First-principles data

[MACE-MPA-0 (machine-learned potential)] Ti2LaKO6 (Amm2, #38) (remark: without LO-TO splitting): highest optical phonon frequency at Γ = 739 cm⁻¹
[SevenNet-0 (machine-learned potential)] tetragonal zircon VBiO4, +2.4% uniaxial strain along [110], other dimensions held: strain energy per atom = 3.274 meV per atom, applied uniaxial stress (σ > 0 for tension) = 2.885 GPa
[PET-OMat-S (machine-learned potential)] TiNb3Co8 (P-4m2): G_Hill = 108.7 GPa, Young's modulus (Voigt–Reuss–Hill average) = 276.1 GPa, elastic constant C11 = 352.6 GPa, elastic constant C12 = 107.2 GPa, elastic constant C13 = 139.9 GPa, elastic constant C33 = 319.3 GPa
[SCAN] K3BaSe2Cl (P4/mmm) (remark: doubtful: it includes the strain energy of another functional's geometry): formation energy from the elements = -1.7 eV/atom
[PET-OMAD-S (machine-learned potential)] ordered CoGe0.5Si0.5 (P21, #4), -1.6% biaxial strain in the (100) plane: average volume per atom = 11 Å³ per atom
[PET-OMat-S (machine-learned potential)] RuSi2 (Fm-3m, #225), on the lattice of NiSi2: minimum optical phonon frequency ω_min at the Γ point (imaginary modes negative) = 355.4 cm⁻¹
[PBE] Al2NP (R3m), -0.75% biaxial strain in the (0001) plane: length of lattice vector a = 3.457 Å, unit-cell edge length c = 17.54 Å, density ρ = 2.715 g/cm³, mean nearest-neighbor separation = 2.037 Å, d_min(N–first shell) = 1.913 Å, longest N bond length in the first coordination shell = 2.065 Å
[PBE] ordered In0.5Al0.5As0.5Sb0.5 (Pmm2, #25), +1.2% biaxial strain in the (001) plane: strain energy per atom = 1.724 meV per atom, direction-averaged in-plane stress σip (positive for tension) = 0.869 GPa
[PET-OMAD-S (machine-learned potential)] In5AsSb4 (R3m): bulk modulus B = 43 GPa
[SevenNet-0 (machine-learned potential)] B2 CsI: G_Hill = 4.19 GPa, Young's modulus (Voigt–Reuss–Hill average) = 11.00 GPa, elastic constant C11 = 20.16 GPa, elastic constant C12 = 4.47 GPa, elastic constant C44 = 2.68 GPa, ν_VRH = 0.311; vs measured: shear modulus = 7.1 GPa (cubic, polycrystal, 293 K), Young's modulus = 18 GPa, C11 = 24.46 GPa (CsCl type, single crystal, 298 K), C12 = 6.7 GPa (CsCl type, single crystal, 298 K), C44 = 6.2 GPa (single crystal, 293 K, ultrasonic), Poisson's ratio = 0.26 (CsCl type)
[PBEsol] ordered MoS1.5Se0.5, freestanding sheet: mean nearest-neighbor separation = 2.409 Å, thickness between the outermost atoms = 3.272 Å, length of lattice vector a = 3.171 Å, unit-cell edge length b = 5.488 Å, ⟨d⟩ from the Mo site to its 6 NNs = 2.422 Å
[PBE] hcp Zr: electronic density of states near the Fermi level (within about 0.2 eV) = 1.020 states/eV per atom